Computed values

The Pd$_{Al}$ defect in corundum (Al$_{2}$O$_{3}$) (+1 charge state, excluding phonon scattering by free carriers, isotropic average) was studied in HSE06 (partly with r2SCAN force constants) + T-matrix and Boltzmann transport (remark: the same calculation in r2SCAN missed its lab check on dopants that give free carriers; the defect's scattering is probably a little low), where its lattice heat conductivity for 1 × 10¹⁷ defects per cubic centimetre at room temperature equals 37.3 W/(m K), its κ$_{lat}$(300 K) at a defect concentration of 1×10¹⁸ cm⁻³ equals 37.2 W/(m K), its phonon thermal conductivity at room temperature and a defect density of 1 × 10¹⁹ cm⁻³ equals 36.2 W/(m K), its lattice heat conductivity for 1 × 10²⁰ defects per cubic centimetre at room temperature equals 29.9 W/(m K) and its lattice thermal conductivity (LTC) with 1 × 10^21 defects/cm^3 at room temperature equals 15.9 W/(m K). The N$_{O}$ defect in rhombohedral GaInZnO$_{4}$ in R3m, #160 (orientationally averaged, ordered configuration, Ga3Zn1-coordinated O site, defect charge -1, 1×10²⁰ defects per cm³, scattering by free carriers not included) was studied in HSE06 (partly with r2SCAN force constants) + T-matrix and Boltzmann transport (remark: the same calculation in r2SCAN missed its lab check on dopants that give free carriers; the defect's scattering is probably a little low; the real, disordered material conducts heat much less well), where its lattice thermal conductivity κ$_{L}$ at room temperature for a boundary mean free path of 20 nm equals 5.69 W/(m K), its lattice thermal conductivity κ$_{L}$ at room temperature for a boundary mean free path of 100 nm equals 10.3 W/(m K) and its lattice thermal conductivity κ$_{L}$ at room temperature for a boundary mean free path of 1000 nm equals 17.4 W/(m K). The Se$_{C}$ defect in 4H-SiC (4H, hexagonal carbon site, +2 charge state, defect density 1e20 cm⁻³, electron-phonon scattering neglected) was studied in HSE06 (partly with r2SCAN force constants) + T-matrix and Boltzmann transport (remark: the same calculation in r2SCAN missed its lab check on dopants that give free carriers; the defect's scattering is probably a little low), where its in-plane (⊥ c) lattice thermal conductivity at room temperature equals 193 W/(m K) and its phonon thermal conductivity parallel to the c-axis at room temperature equals 170 W/(m K). Within HSE06 (partly with r2SCAN force constants) + T-matrix and Boltzmann transport, La on Ga's site in β-Ga2O3 in C2/m (octahedral Ga site, neutral, averaged over directions) (remark: the same calculation in r2SCAN missed its lab check) is found to have a lattice heat conductivity for 1 × 10¹⁷ defects per cubic centimetre at room temperature of 16.2 W/(m K), a κ$_{lat}$(300 K) at a defect concentration of 1×10¹⁸ cm⁻³ of 16.1 W/(m K), a phonon thermal conductivity at room temperature and a defect density of 1 × 10¹⁹ cm⁻³ of 15.3 W/(m K), a lattice heat conductivity for 1 × 10²⁰ defects per cubic centimetre at room temperature of 11.6 W/(m K) and a lattice thermal conductivity (LTC) with 1 × 10^21 defects/cm^3 at room temperature of 5.63 W/(m K).